Task: estimate the GGA-PBEsol result for Pb3Sn2S2Te3 (No. 8).
Answer: bulk modulus 50 GPa

Q: What does SevenNet-0 (machine-learned potential) give for LaYRu2Si2 (No. 99)?
A: The bulk modulus is 63 GPa.

Q: What does GGA-PBEsol give for MgYAuCu (No. 216)?
A: The bulk modulus is 87 GPa.

Task: estimate the r2SCAN meta-GGA result for MgGa2Se2Te2 (No. 1).
Answer: bulk modulus 33 GPa

Task: estimate the GGA-PBEsol result for Cd2Hg2SeTe3 (No. 115).
Answer: bulk modulus 44 GPa

Task: estimate the GGA-PBEsol result for V3C (No. 59).
Answer: bulk modulus 223 GPa

Task: estimate the PET-MAD-S 1.6 (machine-learned potential) result for Pd9GaSn2 (No. 123).
Answer: bulk modulus 143 GPa

Q: What does SevenNet-0 (machine-learned potential) give for Nb4Pt (C2/m)?
A: The bulk modulus is 173 GPa.